Calculated properties

| Crystal | Space group | Case | Theory | Remark | Relative resistivity change in a transverse magnetic field (orbital effect, averaged over three axes, B times mean free path of 100 T nm) [%] | Relative resistivity change in a transverse magnetic field (orbital effect, averaged over three axes, B times mean free path of 1000 T nm) [%] | Ordinary (orbital) longitudinal magnetoresistance averaged over three axes at a field–mean-free-path product of 100 T nm [%] | Ordinary (orbital) longitudinal magnetoresistance averaged over three axes at a field–mean-free-path product of 1000 T nm [%] |
|---|---|---|---|---|---|---|---|---|
| C14 HfAl2 | No. 194 | after r2SCAN structural relaxation | r²SCAN+SOC + Boltzmann transport with a constant mean free path | not checked against measurements | 5.5 | 150 | 1.9 | 24 |
| Hg2Cd | No. 139 | after r2SCAN structural relaxation | LAK + Boltzmann transport with a constant mean free path | not checked against measurements; the lattice has imaginary phonons at 295 K in one or more functionals | 1.9 | 41 | 1.4 | 24 |
| K2Mg5Sn3 | I4/mmm | r2SCAN structure | HSE06 + Boltzmann transport with a constant mean free path | not checked against measurements | 7.3 | 160 | 2.5 | 20 |
| La2Rh2In | No. 127 | after r2SCAN structural relaxation | PBEsol + Boltzmann transport with a constant mean free path | not checked against measurements | 2.9 | 78 | 1.0 | 16 |